DFT results

Q: What does r2SCAN meta-GGA give for a (1 0 1)-oriented Nb2RuPtSn2 surface (I-42d, #122) (top layer half a plane of NbSn, then Pt, NbSn and Ru, from the bulk band edges)?
A: The ionization potential is 4.7 eV.

Q: What does r2SCAN meta-GGA give for a (10-11)-oriented MgB9N surface (R-3m, #166) (top layer 3 B, then B)?
A: The tensile surface stress averaged over directions is -1.4 N/m.